HfLi2Na6O6 (No. 1) / WC (remark: doubtful: it includes the strain energy of another functional's geometry) / energy of mixing from Li8HfO6 and Na8HfO6 in the R-3 structure -0.681 meV/atom